Si8Ge3C3Sn2 (Pm), at 4.5 GPa; GGA-PBEsol; calculated bandgap: 0.00 eV
87R-silicon carbide (R3m), -0.75% uniaxial strain along [1-100]; HSE; calculated bandgap: 2.79 eV; vs measured: unstrained SiC (6H, P63mc): band gap = 3.02 eV (indirect)
MgPb4Se2Te3 (I4mm); r²SCAN+rVV10; calculated bandgap: 0.73 eV
Au2Mg2Ca3P4 (P-3m1), +1.2% shear strain between [0001] and [1-100]; GAM; calculated bandgap: 0.00 eV
Cu2AlBSe4 (Ama2); TASK; calculated bandgap: 0.88 eV
Zn4Pd (Immm); AM05; calculated bandgap: 0.00 eV
Zn4O3Se (I-42m); CAM-B3LYP; calculated bandgap: 4.72 eV
Sn4CuNi2 (R-3m), +2% biaxial strain in the (0001) plane; r²SCAN; calculated bandgap: 0.00 eV